Computed values

compound & space group & functional & mean first-shell distance at the Zr site [Å] \\
\hline
O$_2$Zr & C2/m, #12 & DFT-PBEsol & 2.086 \\